{"compound": "thermal ALD cycle Ru(Me-amd)2(CO)₂ / purge / O₂ / purge for Ru on Ru(0001)", "system": "doses: 10 Pa for 2 s then 100 Pa for 10 s, with 5 s purges, Me-amd: N,N'-dimethylacetamidinate", "method": "a mean-field microkinetic model on optB88-vdW//rev-vdW-DF2 (worse than guessing on published processes)", "remark": "this model missed its lab check; the model has no sink for the precursor's carbon, so any that stays limits growth; no sign that the precursor is stable", "highest temperature of the ALD window (scanned from 50 to 400 °C) [°C]": 400}